| formula | space group | case | theory | remark | substitution energy [eV] |
|---|---|---|---|---|---|
| trigonal SrZnO2 | No. 152 | phosphorus-for-oxygen substitution, 1/18 substitution | PBEsol | doubtful: this method may have relaxed the cell to another structure than the given one | 4.8 |
| L21-TiNi2Al | - | silicon-for-aluminum substitution, 1/8 substitution | SevenNet-l3i5 (machine-learned potential) | - | 0.0 |
| alpha-GeTe | R3m | Mg substituting for Ge, 1 in 16 | TM | doubtful: it includes the strain energy of another functional's geometry | -1.5 |
| hexagonal SrMgZn | No. 187 | aluminum-for-zinc substitution, 1/12 substitution | r²SCAN+D3(BJ) | - | 0.1 |
| X1-Lu2SiO5 | - | gallium-for-silicon substitution, 1/4 substitution | PBEsol | - | 5.4 |
| tetragonal Fe2GeSi | No. 123 | aluminum-for-silicon substitution, 1/8 substitution | PBEsol | - | -0.1 |
| wurtzite ZnTe | No. 186 | tin-for-zinc substitution, 1/18 substitution | r²SCAN+SOC | doubtful: it includes the strain energy of another functional's geometry | 1.9 |
| cubic Mo6IrCu | No. 200 | silver-for-copper substitution, 1/4 substitution | r²SCAN+SOC | - | 1.0 |